Compound, Symmetry, System, Functional, Remark, Maximum zone-center phonon frequency (no LO-TO splitting) [1/cm], observed
cubic potassium lithium antimonide KLi2Sb, #225, -, PBEsol, without LO-TO splitting, 256, -
alpha-germanium monotelluride, #160, +1.5% [0001]/[1-100] shear strain, PBEsol, without LO-TO splitting, 121, "unstrained GeTe (rhombohedral, R3m): highest zone-centre phonon = 140 cm⁻¹ (A1 mode, Raman)"
monoclinic ordered Mg0.5Zn0.5PbBr4, #12, uniaxial strain ∥ [010]: -1.5%, PET-MAD-S 1.6+D3(BJ) (machine-learned potential), without LO-TO splitting, 232, -
monoclinic Bi4SOSe2Cl4, #8, "+4.5% [001] uniaxial strain, lateral dimensions fixed", PET-OMat-S+D3(BJ) (machine-learned potential), doubtful: it relaxed to a cell whose proportions differ from the given one's by over 8%; without LO-TO splitting, 431, -
tetragonal potassium cobalt oxide KCoO2, #129, "(001) biaxial strain, ε = -1%", B3LYP, not the ground state; without LO-TO splitting, 782, -
tetragonal silver mercury tin sulfide Ag2HgSnS4, #121, uniaxial strain ∥ [001]: +1%, r²SCAN, without LO-TO splitting, 335, -
rhombohedral Pd3CuNi2In6 intermetallic, #148, -, SevenNet-l3i5 (machine-learned potential), without LO-TO splitting, 204, -
α-ThSi2-type LaGe2, I41/amd, +1.5% uniaxial strain along [001], PBEsol, without LO-TO splitting, 218, -
tetragonal Sb4AlP4As, #119, -, r²SCAN, without LO-TO splitting, 420, -
tetragonal MgLa3Y2 intermetallic, #123, uniaxial strain ∥ [110]: -1.5%, PBEsol, without LO-TO splitting, 198, -
tetragonal Ga2AlBN4, #111, -, SOGGA, without LO-TO splitting, 753, -
polar orthorhombic hafnium dioxide, #29, uniaxial strain ∥ [010]: -2%, r²SCAN, without LO-TO splitting, 769, "unstrained HfO2 (monoclinic, P21/c): highest zone-centre phonon = 774 cm⁻¹ (highest Raman-active mode, Raman spectroscopy)"
Sc4InAlN6, C2/m, -, PET-OMat-S (machine-learned potential), without LO-TO splitting, 618, -
monoclinic HgSbP, #8, "+1.6% [010] uniaxial strain, lateral dimensions fixed", r²SCAN+D3(BJ), without LO-TO splitting, 350, -
tetragonal Mo4Cu intermetallic, #87, -, PBEsol, without LO-TO splitting, 234, -
tetragonal ordered Ga0.5Al0.5P, #115, at a pressure of 4.5 GPa, r²SCAN, without LO-TO splitting, 467, -